DFT results

## Ba2LaRuO6 [P-1], Si dopant on a Ru site (SiRu), 1-in-4 replacement
PBEsol+DMFT results
remark: not the ground state
largest local d moment surviving at long times in the paramagnet: 2.216 μ_B
largest instantaneous d-shell magnetic moment: 2.581 μ_B

## CaIrNiP2 [I-4m2]
PBEsol+DMFT results
largest local d moment surviving at long times in the paramagnet: 0.114 μ_B
largest instantaneous d-shell magnetic moment: 0.971 μ_B
mass enhancement factor: 1.146

## MoP2 [Cmc21], Br substituting for P (4-fold site), 1 in 24
PBEsol+DMFT results
largest local d moment surviving at long times in the paramagnet: 0.089 μ_B
largest instantaneous d-shell magnetic moment: 1.718 μ_B

## Sr2MnS2F2 [P-4m2], In dopant on a Mn site (InMn), 1-in-4 replacement
PBEsol+DMFT results
largest local d moment surviving at long times in the paramagnet: 4.781 μ_B
largest instantaneous d-shell magnetic moment: 4.804 μ_B

## CaRhSiN (100) [P4/nmm], 5.8 Å slab
PBEsol+DMFT results
largest local d moment surviving at long times in the paramagnet: 0.015 μ_B
largest instantaneous d-shell magnetic moment: 1.027 μ_B

## Co5PtAl6 [Cmmm]
PBEsol+DMFT results
largest local d moment surviving at long times in the paramagnet: 0.312 μ_B
largest instantaneous d-shell magnetic moment: 1.348 μ_B

## ScRu2P2 (100) [I4/mmm], 4.0 Å slab
PBEsol+DMFT results
largest local d moment surviving at long times in the paramagnet: 0.121 μ_B
largest instantaneous d-shell magnetic moment: 1.452 μ_B
mass enhancement factor: 1.106

## TlMo2O2Cl7 [Pmmn], neutral Cl vacancy (site 2 of 3), 24-atom cell
PBEsol+DMFT results
largest local d moment surviving at long times in the paramagnet: 0.917 μ_B
largest instantaneous d-shell magnetic moment: 1.725 μ_B

## Tl2MnSnTe4 [I-42m], neutral Mn vacancy (VMn), periodic cell with 32 atoms
PBEsol+DMFT results
remark: not the ground state
largest local d moment surviving at long times in the paramagnet: 4.745 μ_B
largest instantaneous d-shell magnetic moment: 4.774 μ_B

## HfVS4 [P-3m1], neutral Hf-on-vanadium antisite defect (Hf_V), periodic cell with 36 atoms
PBEsol+DMFT results
largest local d moment surviving at long times in the paramagnet: 1.010 μ_B
largest instantaneous d-shell magnetic moment: 1.943 μ_B

## CrPd14Te [P4/mmm], neutral Cr-on-Pd antisite defect (CrPd) (site 2 of 5), periodic cell with 32 atoms
PBEsol+DMFT results
largest local d moment surviving at long times in the paramagnet: 4.371 μ_B
largest instantaneous d-shell magnetic moment: 4.452 μ_B

## HfNbAu [P4/nmm], (100) surface, 6.8 Å film
PBEsol+DMFT results
largest local d moment surviving at long times in the paramagnet: 0.415 μ_B
largest instantaneous d-shell magnetic moment: 1.858 μ_B
mass enhancement factor: 1.137

## Co2NiB (100) [I-4], 8.4 Å slab
PBEsol+DMFT results
largest local d moment surviving at long times in the paramagnet: 1.313 μ_B
largest instantaneous d-shell magnetic moment: 1.764 μ_B
mass enhancement factor: 2.378

## CuMn5S8 [I-4m2], Cd dopant on a Mn site (CdMn) (4-fold site), 1-in-10 replacement
PBEsol+DMFT results
largest local d moment surviving at long times in the paramagnet: 3.862 μ_B
largest instantaneous d-shell magnetic moment: 3.996 μ_B

## dolomite-type MnB2SnO6, Si dopant on a B site (SiB), 1-in-8 replacement
PBEsol+DMFT results
largest local d moment surviving at long times in the paramagnet: 4.870 μ_B
largest instantaneous d-shell magnetic moment: 4.883 μ_B

## V2W [Fd-3m]
PBEsol+DMFT results
largest local d moment surviving at long times in the paramagnet: 0.068 μ_B
largest instantaneous d-shell magnetic moment: 1.832 μ_B

## Fe2Co3Ga [P-3m1]
PBEsol+DMFT results
largest local d moment surviving at long times in the paramagnet: 2.544 μ_B
largest instantaneous d-shell magnetic moment: 2.766 μ_B

## TiNi5Cu2 [I4/mmm]
PBEsol+DMFT results
largest local d moment surviving at long times in the paramagnet: 0.099 μ_B
largest instantaneous d-shell magnetic moment: 1.611 μ_B

## Ni2H (10-10) [P-3m1], 10.9 Å slab
PBEsol+DMFT results
largest local d moment surviving at long times in the paramagnet: 0.614 μ_B
largest instantaneous d-shell magnetic moment: 1.027 μ_B
mass enhancement factor: 2.392

## Ti2CoCu [P4mm]
PBEsol+DMFT results
largest local d moment surviving at long times in the paramagnet: 0.490 μ_B
largest instantaneous d-shell magnetic moment: 1.669 μ_B

## CaPdSeO6 [P312]
PBEsol+DMFT results
largest local d moment surviving at long times in the paramagnet: 0.044 μ_B
largest instantaneous d-shell magnetic moment: 1.103 μ_B

## Rh2CoSn [I4/mmm], (100) surface, 6.0 Å film
PBEsol+DMFT results
largest local d moment surviving at long times in the paramagnet: 1.855 μ_B
largest instantaneous d-shell magnetic moment: 2.000 μ_B

## W4MoGe5Si5 [Cm], neutral Ge vacancy (VGe) (next to 2 Ge, 3 Si and 5 W), periodic cell with 30 atoms
PBEsol+DMFT results
largest local d moment surviving at long times in the paramagnet: 0.116 μ_B
largest instantaneous d-shell magnetic moment: 1.714 μ_B

## MoGaO4 [I41md], neutral Ga-on-Mo antisite, 36-atom cell
PBEsol+DMFT results
largest local d moment surviving at long times in the paramagnet: 0.881 μ_B
largest instantaneous d-shell magnetic moment: 1.668 μ_B

## V3CrAl2C2 (11-20) [P3m1], 5.7 Å slab
PBEsol+DMFT results
largest local d moment surviving at long times in the paramagnet: 2.124 μ_B
largest instantaneous d-shell magnetic moment: 2.761 μ_B

## Fe-langasite Ba3Fe3Si2TaO14
PBEsol+DMFT results
remark: not the ground state
largest local d moment surviving at long times in the paramagnet: 4.688 μ_B
largest instantaneous d-shell magnetic moment: 4.716 μ_B

## Ti2CF2 [P-3m1], neutral C vacancy (VC), periodic cell with 35 atoms
PBEsol+DMFT results
largest local d moment surviving at long times in the paramagnet: 0.266 μ_B
largest instantaneous d-shell magnetic moment: 1.522 μ_B

## Ni2P2O7 [C2/m], (110) surface, 9.9 Å film
PBEsol+DMFT results
remark: not the ground state
largest local d moment surviving at long times in the paramagnet: 1.914 μ_B
largest instantaneous d-shell magnetic moment: 1.937 μ_B

## CaCuAs [P31m], Co substituting for Cu, 1 in 9
PBEsol+DMFT results
largest local d moment surviving at long times in the paramagnet: 1.868 μ_B
largest instantaneous d-shell magnetic moment: 1.972 μ_B

## MnIr2Co [P4/mmm], neutral Co vacancy (VCo), periodic cell with 32 atoms
PBEsol+DMFT results
largest local d moment surviving at long times in the paramagnet: 2.956 μ_B
largest instantaneous d-shell magnetic moment: 3.303 μ_B

## MnFeAl4 (101) [P4/mmm], 8.5 Å slab
PBEsol+DMFT results
largest local d moment surviving at long times in the paramagnet: 2.807 μ_B
largest instantaneous d-shell magnetic moment: 3.132 μ_B

## TiMnCoPt [F-43m], Sc dopant on a Ti site (ScTi), 1-in-8 replacement
PBEsol+DMFT results
largest local d moment surviving at long times in the paramagnet: 3.743 μ_B
largest instantaneous d-shell magnetic moment: 3.865 μ_B